DFT results

[DFT-r2SCAN] amorphous InGaZnO4 cooled from the melt at 3 K/ps, hydroxyl's O at interstitial H (charge -1; with two electrons trapped on metals) (remark: such values missed their lab check; a learned potential made the glass; some sites may ionize in a larger cell; some sites aren't minima in HSE06; most sites include a lasting rearrangement of the glass; most sites are probably less stable than at charge +1): 4-site mean of the magnitude of C_Q = eQV_zz/h for O-17 bound to 1 In and 1 Ga = 6.41 MHz, 3-site mean of the magnitude of C_Q = eQV_zz/h for O-17 bound to 1 In and 1 Zn = 5.65 MHz, 3-site mean of the magnitude of C_Q = eQV_zz/h for O-17 bound to 1 In and 2 Zn = 4.95 MHz